We ran DD-PBE0 on HSE06 geometries on the vacancy–Hf complex (v_Ga–Hf_In) in ZnGaInO4 (P2/m) (row-ordered Ga/Zn, charge state -1, S = 1/2, In site with 6 O neighbors at an average distance of 2.19 Å, approximately C1 symmetry) and found that its net spin on all the Ga atoms is -0.01 electrons, its net spin on all the Hf atoms is 0.00 electrons, its net spin on all the In atoms is 0.00 electrons, its net spin on all the O atoms is 0.99 electrons and its net spin on all the Zn atoms is 0.01 electrons.